| crystal | space group | case | method | remark | result |
|---|---|---|---|---|---|
| cubic AlLiK₂H₆ | - | +0.8% biaxial strain in the (001) plane | DFT-PBEsol | - | V/N 11.6 Å³/atom |
| Cd₂Na₂F₄BrCl | No. 107 | - | DFT-r2SCAN | - | D_calc 3.866 g/cm³; average nearest-neighbor distance 2.292 Å; a 5.731 Å; c 12.09 Å; Na-site bond length averaged over the 4 nearest neighbours 2.360 Å |
| Hg2OTe | I-42d | - | DFT-r2SCAN | - | D_calc 9.067 g/cm³; average nearest-neighbor distance 2.423 Å; a 5.847 Å; c 11.67 Å; Hg-site bond length averaged over the 2 nearest neighbours 2.283 Å |
| Mg3ZnS3Te | R3m | on the lattice of Cd3ZnS3Te | DFT-r2SCAN | - | frequency of the lowest Γ-point optical mode (negative values denote imaginary frequencies) 85.08 cm^-1 |
| PdMn₂Nb₃ | No. 123 | - | SevenNet-0 (machine-learned potential) | without LO-TO splitting | maximum zone-center phonon frequency (no LO-TO splitting) 264 cm^-1 |
| IrSrGe₂ | No. 166 | on the lattice of SrNiGe2 | WC | - | DOS within ~0.2 eV of E_F 0.472 states/eV per atom; average v_F 4.770 10⁵ m/s |
| zinc-blende MgTe | - | -2.4% uniaxial strain along [001] | DFT-PBEsol | - | elastic strain energy 1.132 meV atom⁻¹; σ (uniaxial, tension positive) -0.434 GPa |
| InSiS₃ | No. 162 | - | rev-vdW-DF2 | - | enthalpy of formation -0.72 eV/atom |